Computed values

| Compound | Symmetry | Case | Functional | Result | measured |
|---|---|---|---|---|---|
| β-Sn | - | mu star: 0.09 | anisotropic Eliashberg theory in r2SCAN | Tc (anisotropic Eliashberg, r2SCAN) 5.1 K | superconducting temperature 3.72 K (β (white tin)) |
| Pb3Bi | Pm-3m | - | r²SCAN | computed bandgap 0.00 eV | - |